formula, space group, functional, remark, magnetization M [Bohr magnetons per atom]
Co3V2O8, R-3m, PBE+U, -, 0.69
LaYCu2Te4, No. 12, HSEsol, -, 0.00
ScPtAs, No. 62, r2SCAN, -, 0.00
LaZnNTe, No. 129, r2SCAN, the magnetic order is undecided, 0.04